Calculated properties

copper germanate(02$\bar{2}$1) surface (No. 148), Cu termination above O (out of CuO$_{2}$), O (out of GeO$_{2}$), O (out of GeO), Ge (out of GeO), GeO (out of GeO$_{2}$), O, CuO (out of CuO$_{2}$), Cu, O, O and GeO, from the bulk band edges by r²SCAN => IP 6.17 eV